formula; space group; case; functional; remark; result
(110)-oriented bcc elemental iron surface; -; slab thickness = 9.9 Å; GGA-PBEsol; -; magnetization M 2.26 μ_B/atom
monoclinic MgY₈S₄; C2/m, No. 12; neutral magnesium on the yttrium site (site 1 of 2), calculated in a cell of 26 atoms; HISS; -; near-Fermi-level density of states (DOS, window half-width ≈ 0.4 eV) 0.523 states/eV per atom
MgTeMoO₆; -; tantalum incorporated on the molybdenum sublattice in a sheet, 1-in-4 replacement; r²SCAN; -; "calculated max. energy gap near E_F 2.432 eV; calculated E_gap (HOMO-LUMO) 0.383 eV"
hexagonal Ti₄GaAlN₂; P-6m2, No. 187; neutral titanium vacancy (site 2 of 2), supercell size: 32 atoms, reference: pure elements; r²SCAN; -; formation energy 3.37 eV
(010)-oriented imiterite Ag₂HgS₂ surface; -; slab thickness = 3.9 Å; PET-MAD-S 1.6+D3(BJ) (machine-learned potential); -; surface energy per unit area 0.71 J/m^2
tetragonal PtPd₅P; P4/mmm, No. 123; -; OFR2; -; near-Fermi-level density of states (DOS, window half-width ≈ 0.4 eV) 0.732 states/eV per atom
Sr3Al2SnO9; P-3m1; -; LAK; -; near-Fermi-level density of states (DOS, window half-width ≈ 0.4 eV) 0.564 states/eV per atom
wolframite-type magnesium molybdate; -; chromium incorporated on the molybdenum sublattice, 1-in-4 replacement; GGA-PBEsol; -; energy of substitution 2.02 eV
monoclinic ZrSnS₂Te₂; Cm, No. 8; neutral zirconium interstitial, calculated in a cell of 24 atoms; HSE; -; calculated E_gap (HOMO-LUMO) 0.000 eV
trigonal Pt₂BiTe₃; P-3m1, No. 164; neutral platinum on the tellurium site, supercell size: 36 atoms, reference: pure elements; r²SCAN; -; formation energy 1.29 eV
La2Pd6Al; -; (10-10) film, about 10 Å thick (on the ordered crystal's own axes), with Lu for the outermost La; HSE; -; calculated electronic band gap 0.00 eV
In3Ga3S2Te4; Cm; Zn substituting for Ga (site 2 of 3), 1 in 9; HSE06+D3(BJ); -; "calculated max. energy gap near E_F 1.292 eV; calculated E_gap (HOMO-LUMO) 0.000 eV"
rhombohedral caesium lead fluoride; -; neutral fluorine vacancy, supercell size: 30 atoms, reference: pure elements; SevenNet-0 (machine-learned potential); doubtful; formation energy 4.05 eV
tetragonal TiCu₃S₄; I-42m, No. 121; neutral sulfur on the titanium site, calculated in a cell of 32 atoms; r²SCAN; -; "average outward movement of the atoms coordinating the defect site 0.098 Å; largest displacement of a host atom 0.280 Å"
tetragonal TaMn₃Ni₁₂; P4/mmm, No. 123; -; DFT-LDA; -; "near-Fermi-level density of states (DOS, window half-width ≈ 0.4 eV) 0.980 states/eV per atom; spin polarization around the Fermi energy 31.17 %; maximum site-projected spin moment 3.028 μ_B"
monoclinic Cu₂SnTe₃; Cm, No. 8; gold incorporated on the copper sublattice, 1-in-10 replacement; r²SCAN; -; "lattice constant a 7.515 Å; unit-cell parameter b 13.03 Å; c lattice constant 4.387 Å; average of the 4 shortest interatomic distances from the doping site 2.728 Å; relative change in volume per atom 1.265 %"